Q: What does r2SCAN on r2SCAN+rVV10 geometries give for a surface Mo atom (bonded to 2 O and 10 Mo, and to O of the adsorbate; 1.1 Å below the adsorbate-free surface's top heavy atom) beside intact adsorbed butanal on p(2×1)-O/Mo(110) (0.5 ML, threefold hollow) (adsorbed at an areal density of 0.89/nm²)?
A: The ground-state Bader charge of Mo is 0.82 e and the Q_Bader of Mo (final state, incl. core-hole charge) is 0.36 e.

Task: estimate the r2SCAN result for substitutional Mo on the W site in amorphous W4N (mean of the per-site values) (remark: a learned potential made the glass).
Answer: QB(Mo) 0.28 e, VB(Mo) 15.1 Å^3, atomic magnetic moment of Mo 0.0 μB and d_min(Mo–X), X = any neighbouring atom 2.37 angstrom

Q: What does r2SCAN give for a Mo atom (bonded to 10 Mo at 2.63 to 3.14 Å and 2 Al at 2.88 to 3.00 Å; in the electrode's outer plane) in a stack of pair of Mo(110) electrodes separated by amorphous Al2O3 (remark: one small model of the interface; the stack has a lower, rebuilt form)?
A: The ground-state Bader charge of Mo is -0.04 e.

Task: estimate the r2SCAN result for Mo migration by the interstitial mechanism in NbC (space group Fm-3m).
Answer: QTAIM (Bader) net atomic charge of Mo at the saddle point 0.76 e, μ(Mo) at the transition state 0.0 μB, transition-state relaxation volume 24.6 Å^3, minimum Mo-C distance at the transition state 1.95 angstrom and minimum Mo-Nb distance at the transition state 2.15 angstrom

Q: What does r2SCAN give for a fluorine substitutional on sulfur in 2H-molybdenum disulfide (2H polytype, experimental lattice constants, charge state +1)?
A: The average partial charge from Bader analysis of 3 molybdenum atoms 2.2 Å away from the defect center is 1.32 e, the net atomic charge from Bader analysis for one S atom 2.8 Å from the center of the defect is -0.62 e, the average partial charge from Bader analysis of 6 sulfur atoms 3.2 Å away from the defect center is -0.62 e, the average partial charge from Bader analysis of 3 sulfur atoms 3.8 Å away from the defect center is -0.63 e, the average partial charge from Bader analysis of 2 molybdenum atoms 3.8 Å away from the defect center is 1.25 e and the average partial charge from Bader analysis of 5 sulfur atoms 4.2 Å away from the defect center is -0.60 e.

Task: estimate the r2SCAN+rVV10 result for one Mo atom on free-standing graphene with a four-atom vacancy (one C plus its three nearest neighbours removed) whose 6 rim atoms each carry one H (at its adsorption site).
Answer: QB(Mo) 0.90 e, Hirshfeld spin moment of Mo 3.51 μB, total magnetization 4 μB and shortest Mo–C distance d_min 2.13 angstrom

Q: What does r2SCAN give for an additional molybdenum atom in the amorphous W36Si14N50 matrix (optimized from starting points in the largest free-volume pockets, avg. over sites) (remark: a learned potential made the glass)?
A: The Mo Bader charge in the transition state for the lowest-barrier migration hop is 1.26 e, the atomic volume of Mo from Bader analysis, saddle point of the easiest hop is 15.0 Å^3, the on-site magnetic moment of molybdenum at the saddle point of the lowest-activation-energy hop is 0.6 μB and the nearest-neighbor distance of Mo at the saddle point of the lowest-barrier hop is 2.01 angstrom.

Task: estimate the r2SCAN on r2SCAN+rVV10 geometries result for a Mo atom (bonded to 6 C, and to 2 Al of the surface) of intact adsorbed Mo(CO)6 on bare RuAl(110) (coverage 1.00 per nm²) (remark: at best metastable, as a reacted form is lower).
Answer: ground-state Bader charge of Mo 1.14 e, Q_Bader of Mo (final state, incl. core-hole charge) 0.78 e and gain in QTAIM electron population of the adsorbate due to the core hole (exaggerates the charge transfer) 0.95